Simulation summary

| crystal | space group | case | functional | remark | result |
|---|---|---|---|---|---|
| e + GaFBr → F + GaBr+ + 2e (dissociative ionization, gas phase) | - | - | PBE0-D3(BJ)//ωB97X-D3(BJ) | not checked against measurements | 0 K thermochemical limit for the reaction 12.63 eV |
| rutile SnO2 | P42/mnm | N on O's site next to Sb on Sn's site, charge 0, atom: N with 1 Sb at 1.96 Å and 2 Sn at 2.03 to 2.04 Å, part of the defect | PBEsol ΔSCF on r2SCAN geometries | such values missed their lab check | N 1s XPS chemical shift vs. N on the O site (q = -1) 0.84 eV |
| W(110) + (2×1)-O(3-fold hollow) at θ = 1/2 | - | reaction aniline → NHPh* + H* (by N-H scission, on the surface's metal atoms), surface cell area 1.13 nm², p = 10 Pa | transition-state theory on optB88-vdW//r2SCAN+rVV10 | r2SCAN+rVV10 missed its lab check on sticking probabilities; with estimated vibrations | Arrhenius activation energy of the reaction from the adsorbed state at 250 °C 1.01 eV; log10 k_fwd (k_fwd in s⁻¹, adsorbed reactant) at 250 °C 3.0; base-10 logarithm of the reverse rate coefficient in s⁻¹ at 250 °C -0.9; log10 of the fraction of impinging molecules that react at 250 °C -3.6 |
| a 5-atom Au cluster on α-cristobalite SiO2(101) with 4.9 single silanols per nm² | - | lowest form found, unreacted with the surface | rev-vdW-DF2 | the same calculation in r2SCAN+rVV10 missed its lab check | −E_form per atom of the adsorbed cluster, relative to isolated adatoms (positive = stable) 1.58 eV; excess energy per atom relative to the bulk metal 1.43 eV; cohesive energy per atom of the adsorbed cluster, including its bonding to the surface, vs. free atoms (positive = bound) 1.94 eV; energy required to break up into separate 3- and 2-atom clusters on the surface 1.40 eV |
| (2×1)-reconstructed Si(100) surface with each dimer atom capped by a single H | - | etch step (*Si)2(*SiH)SiH + HCl(g) → (*Si)2SiHCl + *SiH2 (HCl breaking the Si-Si dimer bond; doped with P; P in place of a subsurface Si, two bonds from the site), 1.18 nm² slab model | r2SCAN+rVV10 | - | transition-state shift in the cell's outward dipole moment, referenced to the surface before the step -0.69 e Å; transition-state Hirshfeld charge of the reacting chlorine atom -0.21 e; transition-state Hirshfeld charge of the reacting hydrogen atom -0.03 e |
| gas-phase dissociative ionization e⁻ + CoCp(NH3) → Co(NH3) + Cp⁺ + 2 e⁻ | - | - | PBE0-D3(BJ)//ωB97X-D3(BJ) | not checked against measurements; a ground state's spin is unsure | 0 K thermochemical limit for the reaction 11.63 eV |
| Si–Si bond cleavage by aqueous HF2⁻ at the (100)-like Si(OH)F-Si edge site of the H-terminated Si10 cage cluster | - | associative pathway, 3 additional explicit waters, etchant concentration 1 mol/L | PBE0-D3(BJ)/SMD//B3LYP-D4 | this method missed its lab check | Gibbs free energy of activation ΔG‡ at 25 °C for the greatest climb from the reactants or any previously reached minimum 38.3 kJ mol⁻¹; log10 of the reaction rate per bond in 1/s from the Eyring equation at 25 °C with 1 M etchant 6.1 |
| the gas-phase dissociative ionization e⁻ + WO(NH2)2 → W(NH2)2⁺ + O + 2 e⁻ | - | - | CCSD(T)//ωB97X-D3(BJ) | not checked against measurements; some of this molecule's thresholds have a large triples correction | 0 K thermochemical limit for the reaction 14.64 eV |
| amorphous Ga-Zn oxide (Ga:Zn = 1:2) | - | O atom (bonded to 1 Ga and 2 Zn; 3.13 Å from the defect) at interstitial H (charge -1; as a hydroxyl; nearest metals Zn at 2.4 Å, Ga at 2.5 Å, Zn at 2.5 Å, Zn at 2.5 Å and Ga at 3.0 Å) | r²SCAN | not checked against measurements; a learned potential made the glass; metals trap two of the electrons, and in HSE06 such forms are almost never as stable as charge +1; without the cell's charged background, about 0.2 eV higher per unit of positive charge; with the core hole its sign may differ | initial-state O 1s binding energy relative to the average for oxygen in the defect-free film -0.43 eV; defect-induced initial-state shift in the O 1s binding energy of the same atom -0.09 eV |
| amorphous InGaZnO4 with a low mass density of 4.75 g cm⁻³ | - | Ga atom (bonded to 4 O; 3.97 Å from the defect) at an O vacancy holding two H (charge 0; as two H on metals; the missing O was bonded to 2 In and 1 Ga; nearest metals Ga at 1.7 Å, In at 2.0 Å, In at 2.4 Å, Ga at 3.3 Å and Zn at 3.8 Å) | LAK on r2SCAN geometries | such values missed their lab check; a learned potential made the glass | nuclear quadrupole coupling constant C_Q of ⁷¹Ga 18.3 MHz |
| Re4YSi2 | P42/mnm, no. 136 | relaxed using the r2SCAN functional | PBEsol + Boltzmann transport with a constant mean free path | the same calculation in r2SCAN missed its lab check; so anisotropic that a polycrystal's value can lie far from the mean | Hall carrier concentration nH at 295 K (from the magnitude of the mean RH) 26.2 ×10²² cm⁻³; carrier Hall mobility normalised to a mean free path of 1 nm at 295 K 0.158 cm²/(V s) |
| Ir/B/Ir sandwich with fcc (111) leads and an B coverage of 3.5 atoms/nm² | - | written bottom/top, close-packed rows ∥, the two leads aligned with each other | r²SCAN | an idealized interface | net Bader charge per unit area of the B 1.0 e/nm² |